DFT results

compound & space group & system & method & remark & formation energy E$_f$ [eV] \\
\hline
Mo$_3$WS$_2$Te$_6$ & Cm & neutral Mo-on-Te antisite defect (Mo$_{Te}$) (site 2 of 6), 24-atom simulation cell, with respect to the elemental phases & LDA & doubtful: it includes the strain energy of another functional's geometry & 4.39 \\
SnTlAgF$_6$ & P312 & neutral Li at an interstitial site (Li$_{i}$), 27-atom simulation cell, with respect to the elemental phases & GGA-PBEsol & - & -2.03 \\
ZrPdAs & P63/mmc & neutral Zr vacancy (site 1 of 2), 36-atom cell, from the pure elements & rMS-RPBEl & doubtful: it includes the strain energy of another functional's geometry & 2.53 \\
Ga$_2$In$_3$P$_4$As & Cm & neutral Cu at an interstitial site (Cu$_{i}$), 30-atom simulation cell, with respect to the elemental phases & PET-MAD-S 1.6+D3(BJ) (machine-learned potential) & - & 1.25 \\
MnZr$_2$Hf$_6$ & P$\bar{6}$2m & neutral Hf-on-Zr antisite defect (Hf$_{Zr}$), 27-atom simulation cell, with respect to the elemental phases & GGA-PBEsol & - & -0.02 \\
K2B2Se7 & P-1 & neutral B vacancy, 44-atom cell, from the pure elements & HSE & - & 2.27 \\
Al$_3$Ga$_3$PAs$_5$ & P1 & neutral As vacancy (V$_{As}$) (site 1 of 5), 24-atom simulation cell, with respect to the elemental phases & PET-OMat-S (machine-learned potential) & - & 3.07 \\
Al$_2$Cu$_2$NiRhHf$_2$ & P$\bar{4}$m2 & neutral Hf-on-Rh antisite defect (Hf$_{Rh}$), 32-atom simulation cell, with respect to the elemental phases & r²SCAN-L & doubtful: it includes the strain energy of another functional's geometry & 3.90 \\
Ag$_4$Au$_7$Pd & P$\bar{1}$ & neutral Ag vacancy (V$_{Ag}$) (next to 3 Ag and 9 Au), 24-atom simulation cell, with respect to the elemental phases & r²SCAN & - & 0.74 \\
Ge11Si & C2 & neutral Si vacancy, 48-atom cell, Si-rich & HSE & doubtful: it includes the strain energy of another functional's geometry & 3.42 \\
Zn$_8$Hf & I4/mmm & neutral H at an interstitial site (H$_{i}$), Hf-rich environment, 27 atoms per supercell & HSE & doubtful: it includes the strain energy of another functional's geometry & 0.35 \\
Zn$_{11}$Y$_3$ & C2/m & neutral O at an interstitial site (O$_{i}$), Y-rich environment, 28 atoms per supercell & GGA-PBEsol & - & -3.29 \\
ZrTi3Te8 & - & neutral Zr-on-Ti antisite in a sheet, 36-atom cell, from the pure elements & GGA-PBEsol & - & -0.46 \\
Ge$_7$Si$_4$C$_3$ & R3m & neutral Si vacancy (V$_{Si}$) (site 4 of 4), 42-atom simulation cell, with respect to the elemental phases & PET-OMAD-S (machine-learned potential) & - & 2.00 \\
Ta$_3$Mg$_5$N$_8$ & R$\bar{3}$m & neutral Mg-on-Ta antisite defect (Mg$_{Ta}$), 32-atom simulation cell, with respect to the elemental phases & MACE-MPA-0 (machine-learned potential) & - & 2.37 \\
VHf$_2$N$_3$ & P$\bar{3}$m1 & neutral N vacancy (Vac$_{N}$) (next to 6 Hf), 24-atom simulation cell, with respect to the elemental phases & GGA-PBEsol & doubtful & 3.41 \\
BaMgSi & Pnma & neutral Mg-on-Ba antisite, 24-atom cell, from the pure elements & r²SCAN & - & 1.42 \\
Ru2RhAl3 & P4/mmm & neutral Al vacancy (next to 4 Rh and 4 Ru), 24-atom cell, from the pure elements & r²SCAN & - & 4.49 \\
ZrTeS$_4$ & - & neutral Zr-on-Te antisite defect (Zr$_{Te}$) in a sheet, 36-atom simulation cell, with respect to the elemental phases & HSE & doubtful: it includes the strain energy of another functional's geometry & -5.73 \\
RuMgAs & Pnma & neutral Ru vacancy (V$_{Ru}$), 24-atom simulation cell, with respect to the elemental phases & r²SCAN+SOC & doubtful: it includes the strain energy of another functional's geometry & 0.71 \\
In3Ga2As2Sb3 & Imm2 & neutral Ga vacancy (site 1 of 2), 30-atom cell, from the pure elements & HSE & doubtful: it includes the strain energy of another functional's geometry & 3.37 \\
GeSi$_{13}$ & P1 & neutral Ge-on-Si antisite defect (Ge$_{Si}$) (site 7 of 7), Ge-rich environment, 42 atoms per supercell & r²SCAN+SOC & - & 0.03 \\
BaTeSe$_2$ & C2/c & neutral Se vacancy (V$_{Se}$), 32-atom simulation cell, with respect to the elemental phases & PET-MAD-S 1.6 (machine-learned potential) & - & 0.74 \\
Al$_3$Cu$_2$Ir & P4/mmm & neutral Al-on-Ir antisite defect (Al$_{Ir}$), 24-atom simulation cell, with respect to the elemental phases & r²SCAN+SOC & - & 2.45 \\
In$_4$N$_3$P & P3m1 & neutral P vacancy (V$_{P}$), 32-atom simulation cell, with respect to the elemental phases & PET-OMat-S (machine-learned potential) & - & -0.01 \\
Ga3AlSe4 & P63mc & neutral Se vacancy (site 3 of 4), 48-atom cell, from the pure elements & LDA & doubtful: it includes the strain energy of another functional's geometry & 2.95 \\
Pt5S4Se6 & P-3m1 & neutral S interstitial, 45-atom cell, from the pure elements & r²SCAN+D3(BJ)+SOC & doubtful: it includes the strain energy of another functional's geometry & 1.31 \\
WTiMo2Te8 & P-6m2 & neutral W-on-Mo antisite, 48-atom cell, from the pure elements & rVV10 & - & 0.61 \\
CuPt$_4$Y$_2$Ge$_3$ & P$\bar{4}$m2 & neutral Pt vacancy (V$_{Pt}$) (site 2 of 3), 30-atom simulation cell, with respect to the elemental phases & SevenNet-0 (machine-learned potential) & doubtful: it relaxed to a cell whose proportions differ from the given one's by over 8% & 0.86 \\
Li$_2$KF$_3$ & I4/mmm & neutral F vacancy (V$_{F}$) (4-fold site), 54-atom simulation cell, with respect to the elemental phases & r²SCAN+D3(BJ) & - & 7.22 \\
AgNCO & R3m & neutral Li at an interstitial site (Li$_{i}$), 32-atom simulation cell, with respect to the elemental phases & r²SCAN & doubtful: the cell's symmetry or starting geometry may have kept it from a lower structure & -0.85 \\
GaIn$_7$Te$_3$Se$_5$ & P3m1 & neutral Se vacancy (V$_{Se}$) (site 1 of 5), 48-atom simulation cell, with respect to the elemental phases & HSE06+D3(BJ) & doubtful: it includes the strain energy of another functional's geometry & 3.10 \\